Calculated properties

ZrHfO$_{4}$ (space group Pc, monoclinic), defect pair of a Mg substitutional on Hf and a N substitutional on O, polar orthorhombic phase, Hf and Zr in alternate (001) planes, charge +2, spin 1/2, on the O site with 2 Hf and 1 Zr at a mean 2.11 Å, about C1 symmetry, nucleus: O with 2 Hf at 2.12 to 2.21 Å and 2 Zr at 2.13 to 2.29 Å, 2.56 Å from the atom with the most spin | r²SCAN on HSE06 geometries | quadrupole coupling eQVzz/h of ¹⁷O -1.34 MHz | net spin on the atom (in its Voronoi cell) 0.017 electrons
monoclinic ZrO$_{2}$ (space group P2$_{1}$/c, monoclinic), Hg substitutional on Zr, charge -1, spin 1/2, about C1 symmetry, nucleus: O with 3 Zr at 2.05 to 2.16 Å, 2.68 Å from the atom with the most spin | r²SCAN on HSE06 geometries (remark: this charge is never the stable one) | quadrupole coupling eQVzz/h of ¹⁷O -0.37 MHz | net spin on the atom (in its Voronoi cell) 0.028 electrons